Calculated properties

crystal, symmetry, case, theory, remark, ballistic-limit conductance (chemical potential shift Δμ = -0.2 eV) [G₀], ballistic-limit conductance (chemical potential shift Δμ = -0.1 eV) [G₀], ballistic-limit conductance (chemical potential shift Δμ = +0.1 eV) [G₀], ballistic-limit conductance (chemical potential shift Δμ = +0.2 eV) [G₀]
tetragonal diplatinum silicide, I4/mmm, "freestanding NW (wire axis ∥ [001], D = 0.45 nm), 6 atoms per unit cell, composition Pt4Si2, T = 300 K, transport along the wire axis", PBEsol on rescaled r2SCAN geometries, not checked against measurements; partly reconstructed from the ideal cut, 0.999, 0.933, 2.75, 3.98